First-principles data

When BaAg2SnTeS2Se (P1) is calculated with SCAN0 (remark: doubtful: it includes the strain energy of another functional's geometry), the ΔH_mix relative to BaAg2SnS3Se (P1) and BaAg2SnTe3Se (P1) is 23.58 meV atom⁻¹.